Calculated properties

Within PBE, cubic perovskite CsPbF₃ (-1.5% biaxial strain in the (001) plane) is found to have a theoretical band gap of 2.8 eV.
Within PBE, zinc-blende CuCl (+0.75% biaxial strain in the (110) plane) is found to have a ρ of 4.092 g/cm^3, a ⟨dNN⟩ of 2.350 Å, a d_min(Cu–first shell) of 2.350 Å, a distance from copper to the furthest atom in its first coordination sphere of 2.359 Å and an out-of-plane strain normal to (110) of -0.907 %. When unstrained CuCl (cubic, F-43m) is measured, the density is 4.14 g/cm³ (298 K).